Simulation summary

We ran r²SCAN+D3(BJ) on a sheet of rhombohedral Ag$_2$RuBr$_6$ in R$\bar{3}$ (2-layer slab) and found that its WF is 6.22 eV.
When hexagonal CuTiGe(11$\bar{2}$0) surface in P6$_3$mc (8.1-Å-thick slab) is calculated with PBEsol, the WF is 4.53 eV.
We ran r2SCAN on a (100) film of PdAg4Sn (about 9 Å thick (on the ordered crystal's own axes), with Ni for the outermost Ag) and found that its WF is 4.70 eV.
When a (100) film of CaInN (about 11 Å thick (on the ordered crystal's own axes), with Hg for the outermost In) is calculated with HISS, the WF is 3.66 eV.
When tetragonal V$_3$W$_5$(1 1 0) surface in P4/mmm (10.9-Å-thick slab) is calculated with r2SCAN, the WF is 4.89 eV.
We ran r2SCAN on hexagonal LiYbPb(11$\bar{2}$0) surface in P$\bar{6}$m2 (7.3-Å-thick slab) and found that its WF is 3.56 eV.
When trigonal BaLa$_2$Se$_3$(10$\bar{1}$0) surface in P$\bar{3}$m1 (7.5-Å-thick slab) is calculated with AM05, the WF is 2.28 eV.
When a (110) film of MnCo2Al (about 10 Å thick) is calculated with LDA, the WF is 4.84 eV.
When orthorhombic LaIrZn(1 0 0) surface in Pnma (10.6-Å-thick slab) is calculated with HSE06, the WF is 3.99 eV.
We ran vdW-DF2 on cubic MgIrRhAl(1 1 0) surface in F$\bar{4}$3m (10.7-Å-thick slab) and found that its WF is 4.74 eV.
When a neutral bromine-site vacancy in a sheet of Ac$_2$SiBr$_2$ (35 atoms per supercell) is calculated with HISS (remark: doubtful), the WF is 3.85 eV.
When cubic Sc$_6$Sn$_2$N(1 1 1) surface in Fm$\bar{3}$m (15.4-Å-thick slab) is calculated with r2SCAN, the WF is 3.83 eV.